Computed values

1. excess Cu atom in non-crystalline HfAl2O5, q = +2, E_F = E_g/2 above the VBM, average of the lowest-energy sites of all cells: PBEsol on r2SCAN geometries (remark: not checked against measurements; a learned potential made the glass; the glass settled further in some cells) solution energy relative to bulk Cu 2.00 eV, solution energy with a gas-phase Cu atom as reference -2.08 eV
2. cubic intermetallic Al3Sc (Pm-3m), Ag replacing Sc, chemical-potential range limited by precipitation of the pure elements or by vacancies forming spontaneously, without other compounds as competing phases: r2SCAN meta-GGA (remark: not checked against measurements) Ag impurity formation energy in the Al-rich limit, referenced to bulk Ag 1.05 eV, Ag impurity formation energy in the Sc-rich limit, referenced to bulk Ag 3.02 eV
3. an extra Tl atom in hydrogenated amorphous silicon nitride (SiN:H) with 20% H, charge 0, mean over cells' lowest sites: r2SCAN meta-GGA (remark: not checked against measurements; the glass is a bond-switching model; the guest binds to a flaw of the glass in some cells) solution energy relative to bulk Tl 1.70 eV, solution energy with a gas-phase Tl atom as reference -0.38 eV
4. extra magnesium atom in compacted amorphous SiO2, charge state 0, averaged over the lowest-energy site in each cell: r2SCAN meta-GGA (remark: not checked against measurements; the glass is a bond-switching model) solution energy relative to bulk Mg 0.39 eV, solution energy with a gas-phase Mg atom as reference -1.32 eV